Calculated properties

AlNi3Y4 in Pmm2, #25; r2SCAN meta-GGA; ε2 at 0.5 eV excluding the intraband (Drude) term: 72; ε2 at 0.75 eV excluding the intraband (Drude) term: 56; ε2 at 1 eV excluding the intraband (Drude) term: 37; ε2 at 1.25 eV excluding the intraband (Drude) term: 33; ε2 at 1.5 eV excluding the intraband (Drude) term: 24; ε2 at 2 eV excluding the intraband (Drude) term: 16
CaP2Pd2Y in P-3m1, #164; r2SCAN meta-GGA; ε2 at 3 eV excluding the intraband (Drude) term: 6.5; ε2 at 5 eV excluding the intraband (Drude) term: 6.9